First-principles data

We ran PBEsol ΔSCF on r2SCAN+rVV10 geometries on a surface Hf atom (bonded to 6 O, and to O of the adsorbate; 1.1 Å below the adsorbate-free surface's top heavy atom) beside intact adsorbed Si(OEt)4 on clean m-HfO₂(001) (coverage 0.95 × 10¹⁴ cm⁻²) (remark: its lab check passed, but had no case like this; the surface is metastable, as it has a lower form; partly dissociated, with a bond stretched by over 18%; at best metastable, as a reacted form is lower; less sure for a transition metal in a compound) and found that its Hf 4f7/2 binding energy shift relative to the substrate peak is 0.31 eV.